## 2D PbGeS2 (SnS prototype), top Ge+S, bottom Pb+S, relaxed from a polar start
r2SCAN+rVV10 results
remark: not checked against measurements; another form is lower than the polar one
effective charge of a metal atom over its polar displacement: 4.2 e

## 2D SnSiSe2 (SnS prototype), top Si+Se, bottom Sn+Se, relaxed from a polar start
DFT-PBEsol results
remark: not checked against measurements; another form is lower than the polar one
effective charge of a metal atom over its polar displacement: 5.2 e